Simulation summary

1. Si(111) with one Cl on every top Si atom after Cl→F exchange of 7.8 per nm², removal of one surface atom as SiF(g), surface unit cell of 1.15 nm²: RPBE//r2SCAN+rVV10 (remark: not checked against measurements; an upper bound) removal energy (at the easiest site found, with any ligands taken from the surface) 4.97 eV